Calculated properties

HSE06 run on Mg5Ag2Zn (Pbam), Li substituting for Zn, 1 in 4 finished: average DOS within approximately ±0.4 eV of the Fermi level = 0.255 states/eV per atom
LDA run on C40 TiSi2 finished: average DOS within approximately ±0.4 eV of the Fermi level = 0.430 states/eV per atom
rev-vdW-DF2 run on MgW4Ir5 (110) surface (P4/mmm), 5.9 Å thick (remark: doubtful) finished: average DOS within approximately ±0.2 eV of the Fermi level = 0.835 states/eV per atom
HSEsol run on BaPdN (P42/mmc), substitutional chlorine on the nitrogen site, 1/8 substitution finished: average DOS within approximately ±0.4 eV of the Fermi level = 0.352 states/eV per atom
PBEsol run on GaAlNP (Pmc21), substitutional oxygen on the nitrogen site, 1/8 substitution finished: substitution energy = -1.9 eV
PBEsol run on kagome-staircase Ni3V2O8, substitutional titanium on the vanadium site, 1/4 substitution finished: total magnetic moment per cell = 11 μB, maximum local spin moment = 1.460 μB
HSE06 run on ScW5 (C2/m) finished: mean atomic volume = 16 A^3/atom
r2SCAN run on LaNiSiN (P4/nmm), neutral silicon antisite on the nickel site, periodic cell with 32 atoms finished: average outward breathing displacement of the defect's nearest neighbours = 0.106 Å, maximum displacement of a host atom from its unrelaxed position = 0.108 Å
r²SCAN+rVV10 run on Zn7S3Se4 (R3m), Bi substituting for Se (site 2 of 4), 1 in 12 finished: substitution energy = 3.3 eV
r²SCANh run on MgCd4ZnTe6 (P3m1), Tl substituting for Cd (site 3 of 4), 1 in 12 finished: maximum local spin moment = 0.170 μB
r2SCAN run on Pd4Cu3In2 (C2/m) finished: unit-cell edge length a = 8.254 Å, lattice parameter b = 4.068 Å, unit-cell edge length c = 8.198 Å, mass per unit volume = 10.46 g/cc, mean distance to the closest neighbouring atom = 2.646 Å, cell angle beta (conventional cell) = 102.7 deg
PBEsol run on Mn3Al3Si2Ge (Fmm2) finished: computed band gap Eg = 0.4 eV
rev-vdW-DF2+U+SOC run on pyrochlore Gd2Sn2O7, substitutional silicon on the oxygen site (next to 4 Gd), 1/28 substitution (remark: doubtful) finished: total magnetic moment per cell = 57.63 μB, maximum local spin moment = 6.873 μB, maximum absolute site-resolved orbital moment m_orb = 0.009 μB
r2SCAN run on SnGe3S2Te2 (Pm), substitutional phosphorus on the sulfur site (5-fold site), 1/8 substitution finished: unit-cell edge length a = 6.150 Å, lattice parameter b = 4.011 Å, unit-cell edge length c = 8.794 Å, average distance from the dopant site to its 5 nearest neighbors = 2.659 Å, relative change in volume per atom = -1.740 %
HISS run on InZnVF6 (11-20) surface (P312), 8.0 Å thick finished: CBM depth below vacuum = 3.3 eV
MS1 run on Ti4V3C2N5 (P-1), neutral vanadium vacancy defect (next to 2 C and 4 N), periodic cell with 28 atoms finished: average DOS within approximately ±0.4 eV of the Fermi level = 0.355 states/eV per atom
HISS run on SrRhCoSi2 (100) surface (I-4m2), 4.0 Å thick finished: computed band gap Eg = 0.0 eV
PBEsol run on TiV5Mn4 (P4/mmm) finished: average DOS within approximately ±0.2 eV of the Fermi level = 0.526 states/eV per atom, G_VRH = 107.7 GPa, Hill-averaged Young's modulus = 279.4 GPa, elastic constant C11 = 464.5 GPa, elastic constant C12 = 112.8 GPa, elastic constant C13 = 132.1 GPa
HSE06 run on Zr8Sn (I4/mmm), (110) surface, 6.8 Å film finished: average DOS within approximately ±0.2 eV of the Fermi level = 1.541 states/eV per atom
PBEsol run on Ti2Nb2CN3 (P4mm) finished: average DOS within approximately ±0.4 eV of the Fermi level = 0.427 states/eV per atom
LDA run on HfTiVSi2Ge (Pmmn) finished: average DOS within approximately ±0.4 eV of the Fermi level = 0.708 states/eV per atom
HSE06 run on InSn2Se4 (I-42d) (remark: doubtful: it includes the strain energy of another functional's geometry) finished: ΔHf = -0.4 eV atom⁻¹
PBEsol run on La2Zr3Zn2 (11-20) surface (R3m), 7.6 Å thick finished: average DOS within approximately ±0.2 eV of the Fermi level = 1.171 states/eV per atom
r²SCAN+D3(BJ) run on 2H-MoSSe, two-dimensional (2D) nanosheet, 3 monolayers finished: computed smallest valence-to-conduction band gap at the same k-point = 0.428 eV